DFT results

[DFT (PBEsol)] Ga3NAs2 [P3m1], +2.4% biaxial strain in the (10-10) plane (remark: without LO-TO splitting): top optical phonon = 543 cm⁻¹
[DFT (PBEsol)] Pb₂PtSeS₂ [C2/c]: lowest optical phonon at the zone centre (negative if imaginary) = -227.6 cm⁻¹
[DFT (PBEsol)] NbPd [Pmma] (remark: without LO-TO splitting): top optical phonon = 219 cm⁻¹
[SevenNet-l3i5 (machine-learned potential)] beta-Ga₂O₃ [C2/m], biaxially strained by -1% in the (001) plane: energy relative to the unstrained cell = 2.164 meV/atom, mean in-plane stress, positive in tension = -3.173 GPa